DFT results

crystal & space group & case & theory & remark & result \\
\hline
bare NiSi(010), in the setting Pnma, whose b is the shortest axis & - & surface Si atom (bonded to H, 4 Ni and Si; 0.1 Å above the adsorbate-free surface's top heavy atom) beside reacted SiH3 (split into SiH2 (on Ni and Si) and H (on Si)), coverage 0.89 per nm² & r²SCAN on r²SCAN+rVV10 geometries & the thin slab distorts; the surface is metastable, as it has a lower form; other products may be lower & ground-state Bader charge of Si 0.98 e; Bader charge of Si with the core hole (hole charge included) 0.06 e \\
4H-carborundum & - & pair made of O in an interstitial position and N in an interstitial position, 4H, q = +1, C site (4 × Si at 1.89 Å) & r2SCAN & - & 2-atom average of the Si net atomic charge (Bader) at 3.7 Å from the defect center 2.71 e; QTAIM charge of a single C atom 3.9 Å away from the defect centre -2.73 e \\
bare CoSi2(111), ending in a Si-Co-Si trilayer & - & surface Si atom (bonded to 3 Co, and to C of the adsorbate; 0.2 Å above the adsorbate-free surface's top heavy atom) beside intact adsorbed CF, coverage 0.91 per nm² & r²SCAN on r²SCAN+rVV10 geometries & at best metastable, as a reacted form is lower; a bond of the surface opens & ground-state Bader charge of Si 0.82 e; Bader charge of Si with the core hole (hole charge included) -0.02 e \\
(101) surface of α-cristobalite SiO2 with a single-silanol density of 4.9 nm⁻² & - & Si atom (in C5H15N2Si; bonded to 2 N and C, and to O of the surface) of the adsorbed product of the step O-H* + SiMe2(NMe2)2 → O-SiMe(NMe2)2* + CH4, θ = 0.61 nm⁻² & r²SCAN on r²SCAN+rVV10 geometries & the product may have lower forms & ground-state Bader charge of Si 3.04 e; Bader charge of Si with the core hole (hole charge included) 2.84 e; adsorbate Bader electron gain in the core-hole state (overstates charge transfer) 0.20 \\
β-trisilicon tetranitride & P63/m, hexagonal & pair made of a Si-on-N antisite and Al substituting for Si, q = +2, N site (3 × Si, 1.73 Å) & r2SCAN & - & QTAIM charge of a single Si atom 1.4 Å away from the defect centre 0.65 e; QTAIM charge of a single N atom 1.4 Å away from the defect centre -2.34 e; QTAIM charge of a single N atom 1.9 Å away from the defect centre -2.28 e; QTAIM charge of a single N atom 2.0 Å away from the defect centre -2.29 e; QTAIM charge of a single Si atom 2.7 Å away from the defect centre 3.07 e; QTAIM charge of a single Si atom 2.9 Å away from the defect centre 3.06 e \\
hafnium zirconate & Pc, monoclinic & pair made of the O self-interstitial and Si substituting for Hf, polar orthorhombic phase, Hf and Zr in alternate (001) planes, charge -2, on the O site with 2 Hf at 2.04 to 2.13 Å and 1 Zr at 2.17 Å and the O site with 2 Zr at 2.03 to 2.16 Å and 1 Hf at 2.13 Å, atom: Si with 4 O at 1.66 to 1.70 Å, part of the defect & r2SCAN & - & ground-state Bader charge of Si 3.17 e \\
AlN & P63mc & Si on N's site at the I1 stacking fault on (0001), charge -1 & r2SCAN & - & Bader charge of Si at the site nearest the fault plane -2.82 e; nearest-neighbor distance of Si on the site nearest the fault plane 2.197 Å; Bader charge of Si far from the fault -2.84 e; shortest interatomic distance to Si at a site far from the fault 2.191 Å \\
sinoite (disilicon dinitride oxide) & - & Zn substituting for Si, charge -2, atom: Si with 1 O at 1.56 Å and 3 N at 1.75 Å, 3.1 Å from the defect & r2SCAN & - & ground-state Bader charge of Si 3.13 e; Δq_Bader(Si) relative to the pristine bulk -0.02 e \\
bare W(110) slab & - & Si atom (in SiH; bonded to H, and to 3 W of the surface; one of 2 alike) of reacted Si2H6 (split into 2 × SiH3 (on W)), θ = 0.88 nm⁻² & r²SCAN on r²SCAN+rVV10 geometries & other products may be lower & ground-state Bader charge of Si 1.13 e; Bader charge of Si with the core hole (hole charge included) 0.15 e; adsorbate Bader electron gain in the core-hole state (overstates charge transfer) 1.64 \\
bare Si(100), with buckled dimers (p(2×2)) & - & Si atom (in Cl2HSi; bonded to H and 2 Cl, and to Si of the surface) of reacted SiHCl3 (split into Cl2HSi (on Si) and Cl (on Si)), coverage 0.85 per nm² & r²SCAN on r²SCAN+rVV10 geometries & other products may be lower & ground-state Bader charge of Si 1.84 e; Bader charge of Si with the core hole (hole charge included) 1.19 e; adsorbate Bader electron gain in the core-hole state (overstates charge transfer) 0.62 \\
clean NiAl(110) surface & - & Si atom (bonded to H and 3 N) of intact adsorbed SiH(NMe2)3, θ = 1.08 nm⁻² & r²SCAN on r²SCAN+rVV10 geometries & at best metastable, as a reacted form is lower; the hole is probably overscreened in this small cell & Bader charge of Si with the core hole (hole charge included) 2.52 e; adsorbate Bader electron gain in the core-hole state (overstates charge transfer) 0.47 \\
bare C54-phase TiSi2(001) & - & surface Si atom (bonded to 3 Si and 4 Ti, and to C of the adsorbate; 0.1 Å above the adsorbate-free surface's top heavy atom) beside intact adsorbed hexafluoroacetylacetone (enol), θ = 0.64 nm⁻² & r²SCAN on r²SCAN+rVV10 geometries & the thin slab distorts; the surface is metastable, as it has a lower form & ground-state Bader charge of Si 0.07 e; Bader charge of Si with the core hole (hole charge included) -0.60 e \\
bare Ir(111) slab & - & Si atom (bonded to 2 N and 2 C) of intact adsorbed SiMe2(NMe2)2, θ = 0.98 nm⁻² & r²SCAN on r²SCAN+rVV10 geometries & - & ground-state Bader charge of Si 2.88 e \\
amorphous InGaZnO4 with 6.9 OH per nm² & - & Si atom (in Cl5Si2; bonded to 2 Cl and Si, and to O of the surface) of reacted Si2Cl6 (split into Cl5Si2 (on O) and Cl (on Ga)), coverage 0.86 per nm² & r²SCAN on r²SCAN+rVV10 geometries & one small patch, and a learned potential made the glass; the surface is metastable, as it has a lower form; other products may be lower & ground-state Bader charge of Si 2.35 e; Bader charge of Si with the core hole (hole charge included) 1.67 e; adsorbate Bader electron gain in the core-hole state (overstates charge transfer) 0.30 \\
clean RuAl(110) surface & - & Si atom (in SiH; bonded to H, and to 2 Ru of the surface) of reacted SiH3 (split into SiH (on Ru) and 2 × H (on Ru)), θ = 1.00 nm⁻² & r²SCAN on r²SCAN+rVV10 geometries & other products may be lower & ground-state Bader charge of Si 1.13 e; Bader charge of Si with the core hole (hole charge included) -0.03 e; adsorbate Bader electron gain in the core-hole state (overstates charge transfer) 1.81 \\
Si0.5Ge0.5(100)-(2×1), with one H on each dimer atom & - & surface Si atom (bonded to H and 2 Ge, and to F of the adsorbate; 0.1 Å above the adsorbate-free surface's top heavy atom) beside reacted XeF2 (split into Xe (with no bond to the surface), F (on Si) and F (on Ge)), coverage 0.82 per nm² & r²SCAN on r²SCAN+rVV10 geometries & one random arrangement of the alloy; other products may be lower & ground-state Bader charge of Si 1.67 e; Bader charge of Si with the core hole (hole charge included) 0.93 e \\
elemental tantalum & Im-3m, cubic & Si in an interstitial position & r2SCAN & - & partial charge on silicon from Bader analysis -1.25 e; μ(Si) 0.0 μB; relaxation volume 21.5 Å³; minimum Si-Ta distance 2.31 Å \\
bare Mo(110) & - & Si atom (bonded to O and 3 C) of intact adsorbed SiMe3(OEt), coverage 0.89 per nm² & r²SCAN on r²SCAN+rVV10 geometries & the hole is probably overscreened in this small cell & Bader charge of Si with the core hole (hole charge included) 2.16 e; adsorbate Bader electron gain in the core-hole state (overstates charge transfer) 0.42 \\
rhenium & P63/mmc, hexagonal & substitutional Si atom & r2SCAN & - & partial charge on silicon from Bader analysis -0.03 e; μ(Si) 0.0 μB; relaxation volume -1.7 Å³; minimum Si-Re distance 2.74 Å \\
titanium(III) nitride & Fm-3m, cubic & substitutional Si on the Ti site at the coherent (111) twin boundary with the mirror plane on the cation layer & r2SCAN & - & Bader charge of Si at the site nearest the fault plane 2.90 e; nearest-neighbor distance of Si on the site nearest the fault plane 1.805 Å; Bader charge of Si far from the fault 3.06 e; shortest interatomic distance to Si at a site far from the fault 1.949 Å; ΔV_rel at a site remote from the fault plane -3.0 Å³ \\
bare Cu(111) & - & Si atom (in C3H7Cl2Si; bonded to C and 2 Cl, and to 2 Cu of the surface) of reacted Si(nPr)Cl3 (split into C3H7Cl2Si (on Cu) and Cl (on Cu)), coverage 1.14 per nm² & r²SCAN on r²SCAN+rVV10 geometries & other products may be lower & ground-state Bader charge of Si 1.97 e; Bader charge of Si with the core hole (hole charge included) 1.17 e; adsorbate Bader electron gain in the core-hole state (overstates charge transfer) 0.96 \\
TiB2 & P6/mmm & Si migration by the interstitial mechanism & r2SCAN & - & QTAIM charge of Si in the ground-state configuration 1.53 e; Si magnetic moment in the lowest-energy configuration 0.0 μB; defect relaxation volume in the ground state 18.2 Å³; minimum Si-B distance in the ground state 1.90 Å; minimum Si-Ti distance in the ground state 2.42 Å \\
bare Rh(111) slab & - & Si atom (in C6H14NSi; bonded to N, and to 3 Rh of the surface) of reacted SiH3(NiPr2) (split into C6H14NSi (on Rh) and 3 × H (on Rh)), θ = 1.01 nm⁻² & r²SCAN on r²SCAN+rVV10 geometries & other products may be lower & ground-state Bader charge of Si 1.86 e; Bader charge of Si with the core hole (hole charge included) 0.92 e; adsorbate Bader electron gain in the core-hole state (overstates charge transfer) 1.76 \\
hafnium(IV) silicate & I41/amd, tetragonal & vacancy on the Si sublattice, in the q = -4 charge state & r2SCAN & - & QTAIM charge of a single Si atom 0.0 Å away from the defect centre 3.23 e; 6-atom average of the O net atomic charge (Bader) at 1.8 Å from the defect center -1.38 e; 2-atom average of the Hf net atomic charge (Bader) at 2.8 Å from the defect center 2.67 e; 2-atom average of the O net atomic charge (Bader) at 3.5 Å from the defect center -1.18 e; 2-atom average of the Hf net atomic charge (Bader) at 3.8 Å from the defect center 2.71 e; 2-atom average of the O net atomic charge (Bader) at 4.1 Å from the defect center -1.50 e \\